{"compound": "aluminum antimonide AlSb", "system": "neutral Al_i center, 54-atom supercell, Sb-rich conditions", "method": "SevenNet-0 (machine-learned potential)", "E_f [eV]": 1.71}
{"compound": "titanium tungsten carbide Ti3WC2", "space_group": "Ima2, No. 46", "system": "N_C center (next to 4 Ti and 2 W), 1 of 8 replaced", "method": "PET-OMAD-S (machine-learned potential)", "remark": "doubtful: it relaxed to a cell whose proportions differ from the given one's by over 8%", "substitutional energy [eV]": -1.64}
{"compound": "niobium sulfide NbS2", "space_group": "R-3m, No. 166", "system": "free-standing 2D crystal, 3L", "method": "PBE+D3(BJ)", "workfunction [eV]": 5.33}
{"compound": "GeSi5N8", "space_group": "R-3m, No. 166", "system": "neutral Vac_N center (next to 4 Si), pure-element reservoirs, 28-atom supercell", "method": "MACE-MPA-0 (machine-learned potential)", "E_f [eV]": 5.29}
{"compound": "La3Si3Sb", "space_group": "P-6m2, No. 187", "system": "neutral Si_Sb center, pure-element reservoirs, 28-atom supercell", "method": "DFT-LDA", "E_f [eV]": -0.05}
{"compound": "Au8PbGe3", "space_group": "P-4m2", "method": "r²SCAN", "remark": "doubtful: the k-mesh, or the interpolation on it, may be too coarse", "average nearest-neighbour interatomic distance [Å]": 2.791, "lattice constant a [Å]": 5.497, "cell length c [Å]": 8.140}
{"compound": "TiSb2", "space_group": "I4/mcm", "system": "neutral Sb-on-Ti antisite, 24-atom cell", "method": "r²SCAN", "mean radial displacement of the defect's first coordination shell (positive outward) [Å]": 0.107, "greatest distance moved by any host atom [Å]": 0.173}
{"compound": "platinum mercury telluride Pt2HgTe3", "space_group": "P-3m1, No. 164", "method": "PW91", "average volume per atom [Å³ per atom]": 25.8}
{"compound": "TaTeF2", "space_group": "P4/mmm", "system": "Br substituting for Te, 1 in 8", "method": "PET-OMat-S (machine-learned potential)", "substitutional energy [eV]": -0.72}
{"compound": "SnSeS", "space_group": "Imma, No. 74", "system": "(110) surface, t_film = 10.6 Å", "method": "GGA-PBEsol", "ionisation energy [eV]": 5.82}
{"compound": "barium manganese oxide Ba2MnO3", "space_group": "C2/c, No. 15", "method": "GGA-PBE", "remark": "not the ground state", "average electron effective mass [m_0]": 1.25}
{"compound": "SnSiO4", "space_group": "Cmmm, No. 65", "system": "In_Si center, 1 of 4 replaced", "method": "GGA-PBEsol", "lattice constant a [Å]": 6.476, "length of lattice vector b [Å]": 6.508, "cell length c [Å]": 3.027, "mean distance between the dopant and its 6 nearest neighbours [Å]": 2.132, "per-atom volume change ΔV/V0 [%]": 6.824}